First-principles data

Calculations on a neutral S monovacancy (v_S) (next to 1 Mo and 2 Nb) in a sheet of VMoNbS6 (supercell size: 27 atoms) with HSE06 (remark: doubtful) yield an ionization potential of 6.2 eV.